Simulation summary

1. Fe2PbS4 in I4/m: HSE03 lowest optical phonon at the zone centre (negative if imaginary) -61.09 cm⁻¹
2. Cu2CdSnSeTe3 in Cm: HISS theoretical smallest direct gap 1.092 eV
3. hcp Ag, shear strain of +4.5% between the [0001] and [11-20] directions: HSE (remark: without LO-TO splitting) highest zone-center phonon 164 cm-1
4. PSbSnSr2 in P21/m: GW (G0W0@r2SCAN) theoretical band gap 1.04 eV
5. FrO2Sc in P63/mmc: HSE lowest optical phonon at the zone centre (negative if imaginary) 34.51 cm⁻¹
6. TiW in Amm2: GGA-PBEsol density of states within about 0.2 eV of the Fermi level 1.157 states/eV per atom
7. Cd4Zn3S5Te2 in R3m, -0.5% biaxial strain in the (0001) plane: HISS volume 24.9 Å³/atom
8. CaTeO4 in P2/c: r2SCAN+D3(BJ)-ATM static dielectric constant 10.3
9. LiCdAlS3 in Cm: DD-r2SCANH theoretical band gap 4.25 eV
10. Cu2HgPbSe2Te2 in Fmm2: GGA-PBEsol lowest optical phonon at the zone centre (negative if imaginary) 36.85 cm⁻¹
11. CaCd3Mg2 in P4/mmm: optPBE-vdW formation energy -0.22 eV/atom
12. PdTiZr in P4/nmm: GGA-PBEsol bulk modulus 143 GPa